Calculated properties

At the MACE-MPA-0 (machine-learned potential) level, Mo3Co2Cu3 (space group No. 155) shows a lowest ω_opt(Γ) (< 0 if imaginary) of 102.8 cm^-1. At the optB88-vdW level, KCaBi (space group No. 129) shows a volume of 40.8 Å3/atom. According to HSE06, Y2Ag2ZrTiS8 (space group No. 12) has a calculated minimum direct energy gap of 1.136 eV. According to PBEsol, CsRb2MnO4 (space group No. 121) has a volume of 21.0 Å3/atom.